PBEsol run on germanium grain boundary diffusion in fcc copper at the Σ9 (221)[1-10] symmetric tilt GB (remark: the same calculation in r2SCAN missed its lab check) finished: segregation energy from its most stable site in bulk Cu (negative if bound) = -0.23 eV